Compound & Symmetry & Case & Method & Substitution energy [eV] \\
\hline
trigonal GaAl2N3 & #156 & Zn-on-Al substitution (site 3 of 4), substitution level 1/16 & MACE-MPA-0 (machine-learned potential) & 3.31 \\